First-principles data

crystal	space group	system	theory	result	experiment
Ti8CN3	P-4m2	S substituting for N (site 1 of 2), 1 in 6	r2SCAN meta-GGA	unit-cell edge length a 4.228 Å; unit-cell edge length c 8.986 Å; avg. dopant–NN distance (6 neighbors) 2.257 Å; lattice volume change on a per-atom basis 4.458 %	-
HfNbTi₂O₈ (hafnium niobium titanium oxide)	Pmm2	N dopant on an O site (site 8 of 8), 1 in 16	r2SCAN meta-GGA	unit-cell edge length a 3.915 Å; b 3.869 Å; unit-cell edge length c 9.912 Å; avg. dopant–NN distance (3 neighbors) 1.970 Å; lattice volume change on a per-atom basis 0.391 %	-
Co-Pt-Ni compound Co₅Pt₃Ni₆	P3m1	Al dopant on a Ni site (site 5 of 6), 16.7% Al	r2SCAN meta-GGA	unit-cell edge length a 2.616 Å; unit-cell edge length c 28.73 Å; avg. dopant–NN distance (12 neighbors) 2.563 Å; lattice volume change on a per-atom basis 1.650 %	-
Ti-Ta-Mo-Rh compound TiTaMoRh	F4̄3m	-	DFT (PBEsol)	unit-cell edge length a 6.258 Å	-
MgY₃Ir₂RhZn₂	Amm2	-	r2SCAN meta-GGA	unit-cell edge length a 3.932 Å; b 12.41 Å; unit-cell edge length c 7.128 Å	-
HfTa₃V₄C₈ (hafnium tantalum vanadium carbide)	Pm	Nb dopant on a vanadium site (site 2 of 4), 1 in 8	r2SCAN meta-GGA	unit-cell edge length a 5.365 Å; b 3.092 Å; unit-cell edge length c 10.18 Å; avg. dopant–NN distance (6 neighbors) 2.199 Å; lattice volume change on a per-atom basis 1.494 %	-
CdZn3O4	P-43m	S substituting for O, 1 in 16	r2SCAN meta-GGA	unit-cell edge length a 4.737 Å; avg. dopant–NN distance (4 neighbors) 2.318 Å; lattice volume change on a per-atom basis 2.945 %	-
V-Ir-Zn compound VIr₂Zn	P4/mmm	-	r2SCAN meta-GGA	unit-cell edge length a 2.822 Å; unit-cell edge length c 6.873 Å	-
RbNa2Bi	Pmmn	As substituting for Bi, 12.5% As	HSE06 hybrid DFT	unit-cell edge length a 5.441 Å; b 7.231 Å; unit-cell edge length c 7.705 Å; avg. dopant–NN distance (6 neighbors) 3.077 Å; lattice volume change on a per-atom basis -2.160 %	-
Y₄N₃ (yttrium nitride)	I4/mmm	-	r2SCAN meta-GGA	unit-cell edge length a 4.917 Å; unit-cell edge length c 9.833 Å; crystal density 5.556 g/cm³; average distance from each atom to its closest neighbor 2.413 Å; mean interatomic distance between nitrogen and its 6 nearest neighbouring atoms 2.448 Å	-
Ga₃AlP₂As₂	Amm2	-	r2SCAN meta-GGA	unit-cell edge length a 3.936 Å; b 7.865 Å; unit-cell edge length c 11.12 Å	-
Au₄In₂Sb (gold indium antimonide)	P2₁/m	-	r2SCAN meta-GGA	unit-cell edge length a 6.506 Å; b 5.599 Å; unit-cell edge length c 8.695 Å	-
Cu3AsSe4	Pmn21	-	r2SCAN meta-GGA	unit-cell edge length a 7.813 Å; b 6.764 Å; unit-cell edge length c 6.462 Å; crystal density 5.654 g/cm³; average distance from each atom to its closest neighbor 2.387 Å; closest atom–atom distance 2.373 Å	Cu3AsSe4 (sphalerite): density = 5.61 g/cm³ (experimental)
rock-salt CdSe	-	Ru dopant on a Cd site, 3.7% Ru	r2SCAN meta-GGA	unit-cell edge length a 5.670 Å; avg. dopant–NN distance (6 neighbors) 2.576 Å; lattice volume change on a per-atom basis -0.835 %	-
NbMo₂CrN₄ (niobium molybdenum chromium nitride)	P3m1	-	r2SCAN meta-GGA	unit-cell edge length a 2.822 Å; unit-cell edge length c 11.24 Å	-
Ca2Bi2Se5	P-3m1	Mg substituting for Bi, 1 in 8	r2SCAN+D3(BJ)	unit-cell edge length a 4.134 Å; unit-cell edge length c 16.42 Å; avg. dopant–NN distance (6 neighbors) 2.819 Å; lattice volume change on a per-atom basis -2.363 %	-
Mg-Ag-Bi compound MgAgBi	P4/nmm	-	r2SCAN meta-GGA	unit-cell edge length a 4.525 Å; unit-cell edge length c 6.920 Å; crystal density 7.996 g/cm³; average distance from each atom to its closest neighbor 2.974 Å; mean interatomic distance between bismuth and its 9 nearest neighbouring atoms 3.102 Å	-
Ta₂Si (tantalum silicide)	I4/mcm	Nb dopant on a Si site, 1 in 8	r2SCAN meta-GGA	unit-cell edge length a 6.214 Å; unit-cell edge length c 5.101 Å; avg. dopant–NN distance (10 neighbors) 2.683 Å; lattice volume change on a per-atom basis 2.526 %	-
InCrGaF6	C2	-	HSE06 hybrid DFT	unit-cell edge length a 5.653 Å; b 9.124 Å; unit-cell edge length c 6.014 Å	-
Sc-Pd-Ga compound ScPd₇Ga₂	I4/mmm	-	r2SCAN meta-GGA	unit-cell edge length a 4.046 Å; unit-cell edge length c 19.62 Å; crystal density 9.613 g/cm³; average distance from each atom to its closest neighbor 2.566 Å; closest atom–atom distance 2.505 Å	-
Ag₂HgGeTe₄	I4̄	Tl dopant on a Hg site, 1 in 4	r2SCAN meta-GGA	unit-cell edge length a 6.439 Å; unit-cell edge length c 12.65 Å; avg. dopant–NN distance (4 neighbors) 2.966 Å; lattice volume change on a per-atom basis 1.347 %	-
Ca₄TiN₄ (calcium titanium nitride)	P1̄	Sc dopant on a Ti site, 1 in 4	r2SCAN meta-GGA	unit-cell edge length a 6.003 Å; b 6.008 Å; unit-cell edge length c 9.091 Å; avg. dopant–NN distance (4 neighbors) 2.097 Å; lattice volume change on a per-atom basis 1.915 %	-
Cs₂Ca₂PAs	P4mm	La dopant on a Ca site, 1 in 8	r2SCAN meta-GGA	unit-cell edge length a 5.197 Å; unit-cell edge length c 8.105 Å; avg. dopant–NN distance (4 neighbors) 2.944 Å; lattice volume change on a per-atom basis 1.364 %	-
CaTeO₄	Pbcn	N dopant on an O site (next to 2 Te), 1 in 32	HSE06 hybrid DFT	unit-cell edge length a 5.256 Å; b 12.72 Å; unit-cell edge length c 5.005 Å; avg. dopant–NN distance (2 neighbors) 2.049 Å; lattice volume change on a per-atom basis 0.504 %	-
Hf₄SSe₃Te₄	Pm	-	rVV10	unit-cell edge length a 6.714 Å; b 3.891 Å; unit-cell edge length c 13.11 Å	-
SrCuSeF	P4/nmm	Na dopant on a Sr site, 25% Na	r2SCAN meta-GGA	unit-cell edge length a 4.011 Å; unit-cell edge length c 9.004 Å; avg. dopant–NN distance (4 neighbors) 2.308 Å; lattice volume change on a per-atom basis -0.154 %	-
Ga₂B₅N₆As	Cm	-	r2SCAN meta-GGA	unit-cell edge length a 9.472 Å; b 2.848 Å; unit-cell edge length c 8.739 Å	-
ZrPt3Al2	P63/mmc	Zn substituting for Al, 1 in 12	r2SCAN meta-GGA	unit-cell edge length a 4.280 Å; unit-cell edge length c 12.21 Å; avg. dopant–NN distance (7 neighbors) 2.638 Å; lattice volume change on a per-atom basis -0.116 %	-
Cs2AgNbSe4	C2/c	-	HSE06 hybrid DFT	unit-cell edge length a 6.169 Å; b 14.88 Å; unit-cell edge length c 25.80 Å	-
hexagonal TiB₂	-	Ir dopant on a Ti site, 1 in 8	r2SCAN meta-GGA	unit-cell edge length a 3.032 Å; unit-cell edge length c 3.219 Å; avg. dopant–NN distance (12 neighbors) 2.409 Å; lattice volume change on a per-atom basis 0.351 %	-
RbLiZnO2	C2/m	Mg substituting for Zn, 1 in 6	r2SCAN meta-GGA	unit-cell edge length a 10.85 Å; b 3.381 Å; unit-cell edge length c 8.418 Å; avg. dopant–NN distance (4 neighbors) 1.983 Å; lattice volume change on a per-atom basis 0.312 %	-
Hf₂Nb₃C₅ (hafnium niobium carbide)	C2/m	Ti dopant on a Nb site (site 1 of 2), 1 in 9	r2SCAN meta-GGA	unit-cell edge length a 5.549 Å; b 3.204 Å; unit-cell edge length c 13.22 Å; avg. dopant–NN distance (6 neighbors) 2.235 Å; lattice volume change on a per-atom basis -0.536 %	-